Task: estimate the binary-encounter-Bethe (BEB) theory on G0W0 levels//ωB97X-D3(BJ) result for gaseous RuMe (name: methylruthenium) (remark: not checked against measurements).
Answer: electron-impact total ionization cross section (TICS) at 8 eV 0.217 Å², electron-impact total ionization cross section (TICS) at 10 eV 1.09 Å², electron-impact total ionization cross section (TICS) at 12 eV 2.27 Å², electron-impact total ionization cross section (TICS) at 15 eV 4.07 Å², electron-impact total ionization cross section (TICS) at 20 eV 6.58 Å² and electron-impact total ionization cross section (TICS) at 30 eV 9.53 Å²

Q: What does binary-encounter-Bethe (BEB) theory on G0W0 levels//ωB97X-D3(BJ) give for gaseous Sn(NH2) (name: amidotin) (remark: not checked against measurements)?
A: The electron-impact total ionization cross section (TICS) at 8 eV is 0.468 Å², the electron-impact total ionization cross section (TICS) at 10 eV is 1.12 Å², the electron-impact total ionization cross section (TICS) at 12 eV is 2.07 Å², the electron-impact total ionization cross section (TICS) at 15 eV is 3.32 Å², the electron-impact total ionization cross section (TICS) at 20 eV is 5.08 Å² and the electron-impact total ionization cross section (TICS) at 30 eV is 6.99 Å².

Q: What does binary-encounter-Bethe (BEB) theory on G0W0 levels//ωB97X-D3(BJ) give for gaseous SiEt(NMe2)2 (name: bis(dimethylamido)(ethyl)silicon) (remark: not checked against measurements)?
A: The electron-impact total ionization cross section (TICS) at 8 eV is 0.243 Å², the electron-impact total ionization cross section (TICS) at 10 eV is 1.00 Å², the electron-impact total ionization cross section (TICS) at 12 eV is 2.05 Å², the electron-impact total ionization cross section (TICS) at 15 eV is 4.66 Å², the electron-impact total ionization cross section (TICS) at 20 eV is 10.7 Å² and the electron-impact total ionization cross section (TICS) at 30 eV is 19.4 Å².

Q: What does binary-encounter-Bethe (BEB) theory on G0W0 levels//ωB97X-D3(BJ) give for gaseous InH(OtBu) (name: (tert-butoxo)hydridoindium) (remark: not checked against measurements)?
A: The electron-impact total ionization cross section (TICS) at 8 eV is 0.0254 Å², the electron-impact total ionization cross section (TICS) at 10 eV is 0.354 Å², the electron-impact total ionization cross section (TICS) at 12 eV is 1.02 Å², the electron-impact total ionization cross section (TICS) at 15 eV is 2.93 Å², the electron-impact total ionization cross section (TICS) at 20 eV is 6.99 Å² and the electron-impact total ionization cross section (TICS) at 30 eV is 12.7 Å².

Task: estimate the binary-encounter-Bethe (BEB) theory on G0W0 levels//ωB97X-D3(BJ) result for gaseous La(OH) (name: hydroxolanthanum) (remark: not checked against measurements).
Answer: electron-impact total ionization cross section (TICS) at 8 eV 3.07 Å², electron-impact total ionization cross section (TICS) at 10 eV 4.76 Å², electron-impact total ionization cross section (TICS) at 12 eV 5.94 Å², electron-impact total ionization cross section (TICS) at 15 eV 7.36 Å², electron-impact total ionization cross section (TICS) at 20 eV 8.80 Å² and electron-impact total ionization cross section (TICS) at 30 eV 9.95 Å²